DFT results

r2SCAN gives a Ca substitutional on Ta (CaTa) in tetragonal Ta4N3 (I4/mmm, tetragonal) (vacancy-ordered rock-salt structure, lowest-energy inequivalent site) a Bader charge of Ca of 1.28 e, a magnetic moment of Ca of 0 μB, a relaxation volume of 4.6 Å³ and a shortest Ca-N distance of 2.27 Å.

r2SCAN predicts that Ca on Ir's site in IrSi (Pnma) has a Bader charge of Ca of 1.25 e, a magnetic moment of Ca of 0 μB, a relaxation volume of 13.5 Å³, a shortest Ca-Si distance of 2.69 Å and a shortest Ca-Ir distance of 2.80 Å.

r2SCAN gives Ca migration by the vacancy mechanism in Nb (Im-3m) (on Nb's site, paired with a vacancy of Nb) a Bader charge of Ca (at the transition state) of 1.12 e, a magnetic moment of Ca (at the transition state) of 0 μB, a relaxation volume (at the transition state) of 1.6 Å³ and a shortest Ca-Nb distance (at the transition state) of 2.96 Å.

r2SCAN predicts that Ca diffusing by the vacancy mechanism in hexagonal MoP (P-6m2, hexagonal) (Mo-site substitutional–vacancy pair, vacancy also on the Mo site) (remark: a structure wasn't relaxed in its final electronic state) has a Bader charge of Ca (at the transition state) of 1.24 e, a magnetic moment of Ca (at the transition state) of 0.01 μB, a relaxation volume (at the transition state) of 15.7 Å³, a shortest Ca-P distance (at the transition state) of 2.59 Å and a shortest Ca-Mo distance (at the transition state) of 3.17 Å.